compound & symmetry & case & method & energy difference ΔE with respect to the P31c phase [meV atom⁻¹] \\
\hline
beta-silicon nitride & P6$_{3}$/m & starting from the P63/m structure & PBE & -0.25 \\